DFT results

NaOH (space group Pbcm), neutral H interstitial, 24-atom cell by PBEsol+D3(BJ) → calculated maximum bandgap in the neighbourhood of the Fermi energy 3.104 eV, calculated occupied-unoccupied gap 0.000 eV
MgF2 (space group Pa-3), O substituting for F, 1 in 16 by DFT (PBEsol) → calculated maximum bandgap in the neighbourhood of the Fermi energy 4.639 eV, calculated occupied-unoccupied gap 1.347 eV; vs lab value: undoped MgF2 (P42/mnm): band gap = 12.0 eV
hafnium zirconium sulfide (Hf₂ZrS₆) (space group R-3, #148), Zr_{Hf}[0], 36-atom supercell by HSE06@PBE → calculated maximum bandgap in the neighbourhood of the Fermi energy 1.705 eV, calculated occupied-unoccupied gap 1.705 eV
ordered Ge₁.₅Si₁.₅N₄ (space group C2, #5), Bi_{Si} (site 2 of 2), site fraction 1/6 by DFT (PBEsol) (remark: doubtful: the moment doesn't fit the electron count, so bands are partly filled on this k-mesh) → calculated maximum bandgap in the neighbourhood of the Fermi energy 1.064 eV, calculated occupied-unoccupied gap 0.000 eV
HfZrO4 (space group Pc), Cu substituting for Zr, 1 in 4 by PBEsol0 → calculated maximum bandgap in the neighbourhood of the Fermi energy 3.767 eV, calculated occupied-unoccupied gap 1.696 eV, total magnetic moment per cell 1 μB, largest atomic spin magnetic moment 0.444 μB
magnesium zinc oxide (MgZn₅O₆) (space group P3m1, #156), Oᵢ[0], 36-atom supercell by HSE03 → calculated maximum bandgap in the neighbourhood of the Fermi energy 2.330 eV, calculated occupied-unoccupied gap 2.330 eV
wolframite-type InTaO₄ by DFT (r2SCAN) → calculated maximum bandgap in the neighbourhood of the Fermi energy 4.241 eV, calculated occupied-unoccupied gap 4.241 eV
2H-SnS2 (space group P-3m1), N substituting for S, under +1.6% of biaxial strain in the (0001) plane, 1 in 18 by r2SCAN+rVV10 (remark: doubtful) → calculated maximum bandgap in the neighbourhood of the Fermi energy 1.025 eV; vs lab value: undoped SnS2 (berndtite, P-3m1): band gap = 2.1 eV